Simulation summary

PPtTb [P-6m2, #187] / DFT-r2SCAN / field gradient Vzz (P): -4.39 ×10²¹ V/m² / field gradient's asymmetry (P): 0.00
BaMgIn [Pnma] / DFT-r2SCAN / field gradient Vzz (Ba): 7.32 ×10²¹ V/m² / field gradient's asymmetry (Ba): 0.31 / quadrupole coupling size (Ba): 41.8 MHz / highest NQR line (Ba): 21.2 MHz / field gradient Vzz (Mg): 0.23 ×10²¹ V/m² / field gradient's asymmetry (Mg): 0.09